DFT results

Task: estimate the PBEsol result for a neutral Cu-on-Mn antisite in MnCu3Te4 in P-43m (32-atom cell, from the pure elements).
Answer: energy of formation 0.7 eV

Task: estimate the PET-OMAD-S (machine-learned potential) result for a neutral Sb vacancy (site 1 of 3) in InGa5As3Sb3 in Pmm2 (24-atom cell, from the pure elements).
Answer: energy of formation 1.8 eV